Computed values

CH3CH2CH2CH2(ads) on Co(0001) was studied in rev-vdW-DF2, where its d(C_ads–Co_surf), shortest equals 2.14 Å, its d(H_ads–Co_surf), shortest equals 1.80 Å, its length of the longest C-C bond within the adsorbed species equals 1.53 Å and its C–H bond distance in the adsorbate equals 1.17 Å.